| Crystal | Symmetry | Theory | Calculated absorption onset energy minus bandgap [eV] | Absorption threshold for vertical transitions at α = 10 μm⁻¹ [eV] | Optical absorption coefficient for vertical transitions at a wavelength of 589 nm [per μm] | Ideal PCE at 0.5 μm absorber thickness (direct transitions only) [%] |
|---|---|---|---|---|---|---|
| Na2CaPbCl8 | P2/m | r2SCAN+rVV10 shifted to the HSE06 gap | 0.09 | 2.46 | 9.8 | 23.6 |